Calculated properties

Q: What does HSE06 on r2SCAN geometries give for an O atom (bonded to 2 In, 1 Ga and 2 Zn; to 1 In, 1 Ga and 2 Zn without the defect; 2.51 Å from the defect) at an O vacancy holding one H (charge -1; as H on metal; the missing O was bonded to 3 In and 1 Ga; nearest metals Ga at 2.0 Å, In at 2.2 Å, In at 2.3 Å, In at 2.7 Å and In at 3.0 Å) in low-density a-InGaZnO4 model with ρ = 5.53 g·cm⁻³ (remark: such values missed their lab check; a learned potential made the glass; metals trap two of the electrons, and in HSE06 such forms are almost never as stable as charge +1)?
A: The NQCC C_Q for ¹⁷O is -0.95 MHz.

Task: estimate the RPA+rSE@PBEsol//r2SCAN+rVV10 result for AlMe2Cl adsorbed on α-cristobalite SiO2(101) with 2.4 OSiMe3 and 2.4 OH per nm² (coverage 0.61 per nm², intact) (remark: not checked against measurements; distant slab atoms move, so it may depend on the cell's size; one of several forms of this termination; counts from the monomer, though the vapour can be largely dimers).
Answer: energy of adsorption, negative when adsorption is favorable -1.15 eV

Q: What does GGA-PBEsol give for monoclinic (P21/c) HfO2 with Co on 6.25% of the cation sites and compensating vacancies on 3.12% of the O sites (stress-free, one quasi-random Hf30Co2O62 cell) (remark: not checked against measurements)?
A: The tr(ε∞)/3 is 5.00.

Q: What does HSE06 on r2SCAN geometries give for an In atom (bonded to 6 O; 3.12 Å from the defect) at interstitial H (charge -1; as H on metal; nearest metals In at 1.9 Å, In at 2.0 Å, In at 2.8 Å, In at 3.1 Å and In at 3.4 Å) in amorphous indium gallium zinc oxide with an atomic ratio of In:Ga:Zn = 2:2:1 (remark: such values missed their lab check, which had only other elements; a learned potential made the glass; usually not the lowest form at this charge; the sign means little, as η is near 1)?
A: The ¹¹⁵In quadrupole coupling C_Q (eQV_zz/h) is -159 MHz.

Task: estimate the GGA-PBEsol result for wz-AlN:Mg,Ta with 16.7% Mg and 8.33% Ta as percentages of all cation sites ((0001) film, equibiaxial strain -1%, one SQS realization, cell contents Al36Mg8Ta4N48) (remark: the same calculation in r2SCAN+rVV10 missed its lab check).
Answer: kt^2 8.9 %

Task: estimate the PBEsol + dilute-defect thermodynamics with r2SCAN vibrations result for antisite–interstitial pair (Ca_Al + Al_i) in CaAl2 in No. 227 (most stable configuration found) (remark: not checked against measurements).
Answer: log₁₀ of the thermal-equilibrium defect concentration per lattice site at 400 °C at exact stoichiometry -24.1, log10 of the equilibrium defect concentration per lattice site at 400 °C with 0.2 at.% excess Al -28.4 and log10 of the equilibrium defect concentration per lattice site at 400 °C with 0.2 at.% excess Ca -19.4

Task: estimate the scalar-relativistic r2SCAN result for the isolated neutral Ta–W diatomic system (lowest state found, E(AB) − E(A) − E(B)) (remark: not checked against measurements; lacks spin-orbit coupling, which matters here).
Answer: E_int at R = 1.1 Å 152.9 eV, E_int at R = 1.2 Å 90.35 eV, E_int at R = 1.3 Å 52.34 eV, E_int at R = 1.4 Å 29.04 eV, E_int at R = 1.5 Å 14.89 eV and E_int at R = 1.6 Å 6.540 eV

Q: What does r2SCAN with HSE06 band edges give for H incorporated on the C sublattice in 3C-silicon carbide (optimal growth conditions for doping, H at -0.71 eV and C at -0.59 eV on a chemical-potential scale where the pure elements are 0) (remark: not checked against measurements)?
A: The E_form at the VBM (q = +2) is 2.00 eV, the E_form at the VBM (q = +1) is 2.94 eV, the E_form at the VBM (q = 0) is 5.03 eV, the E_form at the VBM (q = -1) is 7.77 eV and the defect formation energy E^f for a mid-gap Fermi level is 4.05 eV.